Calculated properties

r²SCAN+rVV10//rev-vdW-DF2 run on Mo(C6H6)2(ads) on O-precovered Mo(110) with an O areal density of 9.1 × 10^14 cm⁻², 1.75 nm² cell (remark: the same calculation in rev-vdW-DF2 missed its lab check on clean surfaces) finished: binding energy to the surface (negative if bound) = -2.10 eV, ΔE_ads relative to the clean surface (positive = weaker adsorption) = 0.17 eV
r²SCAN+rVV10 run on SiH2Cl2 adsorption on fluorinated β-Ga2O3(010) (2.9 F_t and 8.7 F_br per nm²), coverage 0.73 per nm², intact (remark: the surface is metastable, as it has a lower form; at best metastable, as a reacted form is lower in r2SCAN+rVV10) finished: shortest bond from adsorbate Cl to surface Ga = 2.46 Å, shortest bond from adsorbate Si to surface F = 1.83 Å, largest Si-Cl bond length change, adsorbed minus free molecule = 0.142 Å, largest Si-H bond length change, adsorbed minus free molecule = 0.008 Å
PBEsol (partly with r²SCAN force constants) + T-matrix and Boltzmann transport run on c-boron nitride, W-on-B substitution (W_B), neutral, 1 unpaired electron, 1e20 defects/cm³, 300 K, relaxation-time approximation (remark: the same calculation in r2SCAN missed its lab check; leaves out scattering by the defect's spin or reorientation; from a small supercell, whose images affect the defect strongly; the force constants are rough; sensitive to a small gap between the defect's levels) finished: phonon frequency at 50% cumulative lattice thermal conductivity = 12 THz, phonon mean free path (MFP) at which cumulative κ reaches 50% of the total = 81 nm
CCSD(T)//PBE0-D3(BJ) run on the gas-phase reaction Ge2H6 + NH3 → GeH3(NH2) + GeH4 (remark: not checked against measurements) finished: ΔrH(298 K) = 33.5 kJ/mol
B2GP-PLYP-D3(BJ)//ωB97X-D3(BJ) run on the gas-phase dissociation TiCpBr3 → TiBr3 + Cp (remark: not checked against measurements) finished: bond dissociation energy at 0 K = 3.65 eV
RPBE on r²SCAN+rVV10 geometries run on SrMoO3(001)/wz-AlN(0001)/SrMoO3(001) heterostructure in short circuit with SrO electrode termination at both interfaces, 8 cation planes thick, cubic perovskite SrMoO3 strained to fit the film, single domain (remark: the same calculation in r2SCAN+rVV10 missed its lab check; an electrode reconstructed; an interface reacted; sensitive to spin; includes any change in the interface's bonding) finished: Φn(P away from electrode) − Φn(P toward electrode) = 3.26 eV
LAK on r²SCAN geometries run on amorphous InGaZnO_x (In/Ga/Zn molar ratio 1/3/2), O atom (bonded to 2 Ga and 1 Zn at 1.84 to 1.95 Å), defect-free, quenched sample 1 (remark: such values missed their lab check; a learned potential made the glass) finished: ¹⁷O QCC (C_Q) = -2.57 MHz
PBE0-D3(BJ)/SMD//B3LYP-D4 run on the aqueous cleavage of the Y-O bond of Y(OH)2(H2O)-OSi(OH)3 (a cluster model of a silicate of Y) by F⁻, 3 further explicit waters, etchant at 1 mol/L, a path on which the metal first binds the new group (remark: this method missed its lab check; in ωB97M-V/SMD it lies below a neighboring minimum, so is no barrier from that side; the vibrations don't confirm a saddle; includes the metal's uptake of water; the metal may hold too few waters; forms with a further bridge, which can be much lower, were left out) finished: Gibbs free energy change from the isolated reactants to transition state 3 (yttrium–oxygen bond scission) at 25 °C = -16.2 kJ/mol
r²SCAN+rVV10 run on SiBr4 on the bare (101) surface of anatase TiO2, coverage 0.86 per nm², intact (remark: not checked against measurements; at best metastable, as a reacted form is lower in r2SCAN+rVV10) finished: ΔE_ads (negative means binding) = -1.13 eV
r²SCAN-D4/SMD//B3LYP-D4 run on cleavage of the Si–F bond by water, assisted by NH3, in the Si(SiH3)3–F cluster model of halogen-etched silicon in aqueous solution, 3 further explicit waters, etchant at 1 mol/L, associative path (remark: this method missed its lab check) finished: free energy of the pre-reaction complex with respect to the isolated reactants at 25 °C = 20.0 kJ/mol, Gibbs free energy of the first transition state (Si-O bond formation and H transfer) relative to the separated reactants at 25 °C = 20.5 kJ/mol, free energy ΔG of the reaction intermediate referenced to infinitely separated reactants (adduct, 25 °C) = 20.4 kJ/mol, G_rel(TS2) at 25 °C (Si–F bond rupture, isolated reactants = 0) = 29.3 kJ/mol, ΔG of the product complex vs. separated reactants (25 °C) = -10.4 kJ/mol
HSE06 run on beta-trisilicon tetranitride, Ti in an interstitial position (Ti_i), in its lowest form at each charge (remark: the supercell may bias an open shell's anisotropy; not checked against measurements) finished: lowest principal value of the force dipole tensor at defect charge q = +1, Fermi level at the top of the valence band (positive when it dilates the crystal) = 4.2 eV, middle principal elastic dipole moment at charge +1, Fermi level at VBM (sign convention: positive expands the crystal) = 4.5 eV, largest eigenvalue of the defect force-dipole tensor at charge +1, with the Fermi level at the valence band edge (positive when the defect expands the lattice) = 4.5 eV
RPBE//r²SCAN+rVV10 run on Si(110) with a full top-site H termination (one H per top Si atom) after adsorbing 2.4 HCl per nm², 1.25 nm² cell (remark: a rebuilt layer, which a real surface needn't reach; r2SCAN+rVV10 missed its lab check on level shifts) finished: vacuum level shift relative to the unmodified surface, referenced to the electrostatic potential deep in the slab = 0.33 eV
RPBE//rev-vdW-DF2 run on F loss from CH3F* to give CH3* and F* on Si-terminated C49-TiSi2(021) (a axis shortest, b axis longest) (remark: not checked against measurements) finished: energy of reaction with all species adsorbed separately = -2.06 eV
rev-vdW-DF2 run on solid-to-gas conversion of 1/2 Co2(CO)8 into CoC4O4, molecular crystal, space group P21/m, 4 formula units per primitive cell (remark: this method missed its lab check on differences between like compounds) finished: zero-point energy contribution to the sublimation enthalpy = -8.2 kJ/mol
ωB97M-V/SMD//B3LYP-D4 with 12 explicit outer waters run on anation of aqueous [Zn(H2O)6]²⁺ by I⁻ yielding [ZnI(H2O)5]⁺ + H2O (remark: this method missed its lab check; the method's mean absolute error on like measurements is 1.8 log units) finished: log K for binding at 25 °C = -0.1, standard molar Gibbs energy of reaction at 25 °C = 0.8 kJ/mol
PBEsol on HSE06 geometries run on MgO (magnesium monoxide) [Fm-3m], Mg vacancy (V_Mg), charge +2, spin 2, about D4h symmetry, nucleus: Mg with 6 O at 2.00 to 2.25 Å, 2.25 Å from the atom with the most spin, mean of 4 alike (remark: HSE06, which gave the structure, may spread the hole too far; not a gapped ground state in this method; the isotropic part lacks core polarization) finished: isotropic hyperfine constant a(²⁵Mg) = 0.73 MHz, magnesium-25 anisotropic HFCC b defined by A∥ = a_iso + 2b = -0.13 MHz
PBEsol on r²SCAN+rVV10 geometries run on free-standing (100) slab of cubic (Fm-3m) ZrO2 with 6 cation layers, bare, held to its symmetry (remark: not checked against measurements) finished: ΔE_bulk of the parent phase relative to the m-phase (P21/c) = 143.3 meV per cation
transition-state theory on r²SCAN+rVV10 run on phosphorus-doped oxide (PSG) with 1 P per 8 Si (Si32P4O74 cell), one CO molecule, at one cell's bottleneck, in a ring of 9 Si, 1 P and 10 O atoms, centred 2.22 Å from the nearest atom of the undisturbed glass, closest contact C to O 2.46 Å (remark: not checked against measurements; the glass is a bond-switching model; uncertain by an order of magnitude or more; a real film may be far more permeable) finished: cell-specific log10 permeability (mol/(m s Pa), dilute gas, T = 25 °C) = -31.4, cell-specific log10 permeability (mol/(m s Pa), dilute gas, T = 200 °C) = -25.5, cell-specific log10 permeability (mol/(m s Pa), dilute gas, T = 400 °C) = -22.5, cell-specific log10 permeability (mol/(m s Pa), dilute gas, T = 900 °C) = -19.3
PBEsol ΔSCF on r²SCAN+rVV10 geometries run on non-crystalline SiO2 carrying 4.1 OH per nm² of surface, C atom (in a molecule with no bond to the surface; bonded to 3 H and Si; one of 6 alike) of intact adsorbed SiMe3(NHSiMe3), coverage 0.69 per nm² (remark: not checked against measurements; one small patch, and a learned potential made the glass; the surface is metastable, as it has a lower form) finished: core-level C 1s binding-energy shift (relative to C bonded to 3 H and Si in gaseous SiMe3(NHSiMe3)) = -0.32 eV
PBE0-D3(BJ)/SMD//B3LYP-D4 with no outer waters run on ligand exchange [Ti(OH)4(H2O)2] + C3H7NO3 → [Ti(C3H6NO3)(OH)3(H2O)] + 2 H2O in water, ligand, in any protonation state: L-serinate (remark: not checked against measurements, and ωB97M-V/SMD's mean absolute error on binding constants is 8.1 log units) finished: log K value for the reaction at 25 °C = 8.9
HSE06 on r²SCAN geometries run on amorphous InGaZnO_x (In/Ga/Zn molar ratio 3/1/2), O atom (bonded to 2 In and 1 Ga; 3.72 Å from the defect) at interstitial H (charge -1; as H on metal; nearest metals Zn at 1.7 Å, In at 2.0 Å, Ga at 2.9 Å, Zn at 2.9 Å and Zn at 3.2 Å) (remark: such values missed their lab check; a learned potential made the glass; usually not the lowest form at this charge) finished: ¹⁷O QCC (C_Q) = 5.20 MHz
r²SCAN+rVV10 run on Cu_4/O-TiN(111) (full O layer on the next N sites), lowest heaped or upright form (remark: an idealized termination) finished: minimum Cu–Cu distance within the cluster = 2.33 Å, d_min to surface O = 1.86 Å, overall charge state of the cluster from Bader charge analysis = 1.32 e, net spin magnetisation of the cluster by Hirshfeld partitioning = 0.0 μ_B, cluster–substrate binding energy excluding the relaxation of the detached cluster (positive = bound) = 4.45 eV
LC-ωPBE run on Ge_2Si≡Ge• centre near the interface of SiO2 on relaxed Si0.25Ge0.75(001), 0.5 Å into the Si0.25Ge0.75 from interface 2, total charge 0, reaction: Ge• + H2 → Ge-H + H (remark: one path at one site in one model; the released atom ends up bonded, not free; the reactants have a lower arrangement; the same calculation in HSE06 missed its lab check) finished: Ea (forward) = 0.63 eV, ΔE = E_final − E_initial = -0.90 eV
optB88-vdW//rev-vdW-DF2 run on surface-bound Al(CH3CH(CH2)CH3)(CH3) on the (110) facet of gamma-phase TiAl terminated by aluminum atoms (remark: the same calculation in rev-vdW-DF2 missed its lab check; some starts fell apart, so it may be short-lived) finished: formation energy relative to Al(s), CH4(g) and H2(g) = 2.00 eV
r²SCAN-D4//ωB97X-D3(BJ) run on gas-phase dissociative electron attachment e⁻ + Htriaz → (CH3)2CHNNNH + iPr⁻, parent molecule: 1,3-diisopropyltriazene (remark: not checked against measurements) finished: thermodynamic energy threshold E_thr at 0 K = 3.18 eV
scalar-relativistic r²SCAN run on two-atom system of uncharged B and Y in free space, lowest electronic state found, relative to the separate atoms (remark: not checked against measurements) finished: interaction energy at a separation of 0.4 Å = 838.4 eV, interaction energy at a separation of 0.45 Å = 607.8 eV, interaction energy at a separation of 0.5 Å = 451.2 eV, interaction energy at a separation of 0.6 Å = 264.6 eV, interaction energy at a separation of 0.7 Å = 162.9 eV, interaction energy at a separation of 0.8 Å = 101.0 eV
r²SCAN run on MnP-structured PtSi(010) on both sides of 7.5 Cl atoms per square nanometre, listed from the bottom up, close-packed rows parallel (remark: an idealized interface; a lower structure may exist) finished: net Bader charge of the Cl normalized to interface area = -5.7 e/nm²
r²SCAN+SOC + Boltzmann transport with a constant mean free path run on As1 La1 N1 Ni2 [Cmcm], r2SCAN structure, axes a < c < b (remark: the same calculation in r2SCAN missed its lab check) finished: apparent carrier density 1/(e·abs(⟨RH⟩)) at 295 K = 19.7 ×10²² cm⁻³, Hall mobility per nm of mean free path at 295 K = 0.208 cm² V⁻¹ s⁻¹
r²SCAN run on wurtzite AlN with Ca on 12.5% of the cation sites and Sn on 12.5% of the cation sites, stress-free, one quasi-random Al36Ca6Sn6N48 cell (remark: the same calculation in r2SCAN+rVV10 missed its lab check) finished: kt^2 = 7.4 %
r²SCAN+rVV10 run on hydrogenated amorphous silicon carbide (SiC:H) with 42% H (modelled as Si40C44H60), reaction Si-C + H2O → Si-OH + H-C of one molecule with one Si-C bond, at one 1.88 Å bond picked as typical, with the attacked Si bonded to 4 C, and the leaving C to 2 H and 2 Si at angles of 107°, 108° and 111° to the bond (remark: this method missed its lab check on reaction energies; the glass is a bond-switching model) finished: free energy change of the reaction at 25 °C with every gaseous species at 1 bar = 1.06 eV, free energy change of the reaction at 400 °C with every gaseous species at 1 bar = 1.69 eV, free energy change of the reaction at 900 °C with every gaseous species at 1 bar = 2.49 eV
HSE06 (relaxed in HSE06) run on an O vacancy in amorphous In-Ga oxide (In:Ga = 1:2) (remark: a learned potential made the glass; not checked against measurements; the RPA puts such levels lower in energy) finished: σ[ε(+2/0)] over samples, each charge at its lowest-energy site = 0.08 eV
r²SCAN+rVV10 run on Re on Mo's site beside a vacancy of Se in free-standing monolayer 2H-MoSe2 (remark: such values missed their lab check) finished: E(0/+) - E_VBM = 0.35 eV, E_CBM - E(0/+) = 1.22 eV, (+1/0) charge transition level relative to the vacuum level = -5.23 eV, E(−/0) - E_VBM = 1.36 eV, E_CBM - E(−/0) = 0.21 eV, (0/-1) charge transition level relative to the vacuum level = -4.22 eV